Crystal	Symmetry	Case	Functional	Remark	Result	experiment
α-Si₃N₄	-	point defect Nb_Si, on the 6c site with 4 N neighbours at a mean 1.74 Å	HSE	less sure for a partly filled d or f shell; the host's gap may be too narrow; this method missed its lab check	(0/+) donor level above the valence band 2.87 eV; donor ionization energy (0/+) 3.27 eV; acceptor ionization energy (−/0) 3.97 eV; (−/0) acceptor level below the conduction band 2.16 eV; (3−/−) transition level above the valence band 5.50 eV; (3−/−) transition level below the conduction band 0.63 eV	-
α-cristobalite SiO2(101) with 4.9 single silanols per nm²	-	C atom (in C12H34N4Zr; bonded to 3 H and C; C-C 1.53 Å; one of 3 alike) of reacted Zr(NEtMe)4 (turned into C12H34N4Zr (with H2 from the slab, on O)), coverage 0.61 per nm²	r²SCAN ΔSCF on r²SCAN+rVV10 geometries	not checked against measurements; other products may be lower	core-level C 1s binding-energy shift (relative to C bonded to 3 H and C in gaseous Zr(NEtMe)4) 0.99 eV; initial-state part of the C 1s shift (relative to C bonded to 3 H and C in gaseous Zr(NEtMe)4) 1.52 eV; final-state (screening) part of the C 1s shift (relative to C bonded to 3 H and C in gaseous Zr(NEtMe)4) -0.53 eV	-
monoclinic HfO₂	-	(C_O–Si_Hf) defect complex, charge +1, spin 1/2, on the O site with 4 Hf at a mean 2.20 Å, about C1 symmetry, nucleus: O with 3 Hf at 2.01 to 2.13 Å, 3.13 Å from the atom with the most spin	r²SCAN on HSE06 geometries	this charge is never the stable one	nuclear quadrupole coupling constant of ¹⁷O 0.45 MHz; atomic spin population (Voronoi partitioning) 0.014 electrons	-
HBr on an isolated h-BN monolayer (no support)	-	coverage 0.74 per nm², intact	rev-vdW-DF2//r²SCAN+rVV10	not checked against measurements	binding energy to the surface (negative if bound) -0.19 eV	-
otherwise clean 2×1-reconstructed Si(001) with the first atom's dimer partner replaced by one Ga atom	-	reaction Cl* + H* → HCl(g) (recombinative desorption) at neighbouring atoms of two dimers in one row (Si-Cl and Si-H), 2.36 nm² cell	r²SCAN+rVV10	not checked against measurements	reaction energy to the separated products 2.88 eV; E_rxn, adsorbed final state, no desorption 2.47 eV; E_des (product) 0.42 eV	-
reaction Ti(N(CH3)2)3(NH2)(Cp)* → Ti(N(CH3)2)3(Cp)* + NH2* on N/Ti-terminated TiN(100)	-	-	harmonic transition-state theory on RPBE//rev-vdW-DF2	-	log10 k_f(200 °C) in s⁻¹ 13.0; log10 k_f(300 °C) in s⁻¹ 13.1; log10 k_f(400 °C) in s⁻¹ 13.1; log10 of the reverse rate coefficient in s⁻¹ per surface site at 300 °C, for unit coverages of the reacting species 0.5	-
the gas-phase reaction SnH3Cl → SnH2 + HCl	-	-	PBE0-D3(BJ)	-	magnitude of the imaginary frequency at the transition state 979 1/cm; R_TS(Sn-H) for bond breaking 1.821 Å; R_TS(Sn-Cl) for bond breaking 2.668 Å; transition-state Cl-H bond length (bond being formed) 1.654 Å	-
gas-phase ion-pair formation e⁻ + Pt(MeCp)Me3 → PtMe3⁺ + MeCp⁻ + e⁻	-	-	r²SCAN-D4//ωB97X-D3(BJ)	not checked against measurements	reaction threshold energy from thermochemistry at 0 K 7.99 eV	-
hydroxylated rutile SnO2(110), with 4.7 terminal OH and 4.7 bridging OH per nm², after adsorbing 3.1 HF per nm²	-	1.29 nm² cell	r²SCAN+rVV10	sensitive to the slab's thickness	mean net atomic charge (Bader) before modification, surface Sn that gains 1 added F neighbours 2.60 e; mean net atomic charge (Bader) after modification, surface Sn with 1 added F neighbours 2.66 e; average backbond length to O before the modification for surface Sn bound to 1 of the added F (intact backbonds only) 2.078 Å; d_bb(Sn–O), mean over intact back bonds, after modification, surface Sn bonded to 1 added F 2.066 Å	-
cubic Cu	Fm3̄m, no. 225	(650) face, unreconstructed, vicinal to (110)	r²SCAN+rVV10 on rescaled PBEsol geometries	not checked against measurements	surface energy σ 2.14 J m-2	Cu (Fm-3m): mean surface energy 1.65 J/m² (solid-vapor)
dissociative electron capture by TeCl(NH₂) in the gas phase giving TeCl + NH₂⁻	-	-	r²SCAN-D4//ωB97X-D3(BJ)	not checked against measurements	reaction threshold energy from thermochemistry at 0 K 1.70 eV	-
H/Si(111) at a coverage of one H on every top-layer Si atom	-	etch step (*Si)3Si• + CCl4(g) → (*Si)3SiCl + CCl3(g) (the dangling bond taking Cl from CCl4), 1.15 nm² cell	RPBE//r²SCAN+rVV10	r2SCAN+rVV10 missed its lab check on barriers; no saddle was found; semilocal DFT tends to lower or remove radicals' barriers; the barrier from the intact adsorbed state is unknown	ΔE_overall (maximum of later-state minus earlier-state energy, incl. desorption) 0.00 eV	-
bare NiAl(110) surface	-	W atom (bonded to 5 Cl, and to Ni of the surface) of intact adsorbed WCl5, coverage 1.08 per nm²	r²SCAN on r²SCAN+rVV10 geometries	-	ground-state Bader charge of W 1.65 e; local spin moment m_s(W) in the ground state 1.50 μ_B	-
Ge–Kr pair (neutral atoms, isolated)	-	lowest electronic state found, head-on collision, by centre-of-mass energy	scalar-relativistic Hartree-Fock	not checked against measurements	minimum internuclear distance at a collision energy of 1 eV 2.415 Å; minimum internuclear distance at a collision energy of 3 eV 2.071 Å; minimum internuclear distance at a collision energy of 10 eV 1.715 Å; minimum internuclear distance at a collision energy of 30 eV 1.411 Å; minimum internuclear distance at a collision energy of 100 eV 1.088 Å; minimum internuclear distance at a collision energy of 300 eV 0.828 Å	-
reaction cyclo[C(CH2CH3)CH2CH2CHCH]* → EtCpH* + H* on Ru(0001)	-	EtCpH: 1-ethylcyclopentadiene	rev-vdW-DF2	this method missed its lab check	reaction barrier measured from the adsorbed reactant 0.41 eV	-
an isolated pair of neutral Sc atoms	-	lowest electronic state found, relative to the separate atoms	scalar-relativistic PBE0	not checked against measurements	E_int at R = 0.2 Å 8479.9 eV; E_int at R = 0.25 Å 5373.5 eV; E_int at R = 0.3 Å 3530.3 eV; E_int at R = 0.35 Å 2408.6 eV; E_int at R = 0.4 Å 1686.6 eV; E_int at R = 0.45 Å 1216.1 eV	-